Calculated properties

bare TiN (100) substrate, surface Ti atom (bonded to 5 N, and to O of the adsorbate; 0.1 Å below the adsorbate-free surface's top heavy atom; one of 2 alike) beside intact adsorbed acetylacetone (enol), coverage = 0.86/nm2 by RPBE ΔSCF on r2SCAN+rVV10 geometries (remark: its lab check passed, but had no case like this) => ΔBE(Ti 2p3/2) vs. the substrate peak 0.25 eV
bare C54-TiSi2(001), surface Ti atom (bonded to H and 8 Si, and to P of the adsorbate; level with the adsorbate-free surface's top heavy atom) beside reacted PH3 (split into PH2 (on Si and Ti) and H (on Si and Ti)), coverage 0.64 per nm² by PBEsol ΔSCF on r2SCAN+rVV10 geometries (remark: its lab check passed, but had no case like this; the thin slab distorts; the surface is metastable, as it has a lower form; other products may be lower) => ΔBE(Ti 2p3/2) vs. the substrate peak 0.45 eV